Simulation summary

cubic NbRhGe (F-43m)
functional: DFT (r2SCAN)
volume: 17.5 Å³/atom

Tl2CdBr8 (C2/m)
functional: r²SCAN+rVV10
volume: 33.3 Å³/atom

orthorhombic Sr3YNi2O8 (Amm2)
functional: r²SCAN+U
volume: 12.4 Å³/atom

rhombohedral Na4Y3InO8 (R-3m)
functional: DFT (r2SCAN)
volume: 13.4 Å³/atom

orthorhombic RhZn2 (Pnma)
functional: DFT (r2SCAN)
volume: 13.5 Å³/atom

monoclinic CuMg2Cl6 (C2/m)
functional: r²SCAN+U+rVV10
volume: 21.5 Å³/atom

cubic LiCeNi4 (F-43m)
functional: DFT (r2SCAN)
volume: 13.5 Å³/atom

Sr2Zn3(PO4)2(TeO3)2 (P21/c)
functional: DFT (r2SCAN)
volume: 13.6 Å³/atom

rhombohedral Cs3AuS2 (R-3c)
functional: r²SCAN+rVV10
volume: 39.3 Å³/atom

tetragonal NiCuZnGa (P4mm)
functional: DFT (r2SCAN)
volume: 12.2 Å³/atom

C7H14ClN10O6Pr (P-1)
functional: r²SCAN+rVV10
volume: 9.5 Å³/atom

monoclinic Sr2PuBr6 (C2/m)
functional: r²SCAN+rVV10
volume: 35.9 Å³/atom

triclinic C6H10O3N2·H2O (P1)
functional: r²SCAN+rVV10
volume: 7.8 Å³/atom

BaZrPd2Sb2 (P-3m1)
functional: r²SCAN+rVV10
volume: 24.6 Å³/atom

monoclinic RbAu(N3)4 (C2/c)
functional: DFT (r2SCAN)
volume: 16.1 Å³/atom

cubic Zr6RhBi (Pm-3)
functional: DFT (r2SCAN)
volume: 21.4 Å³/atom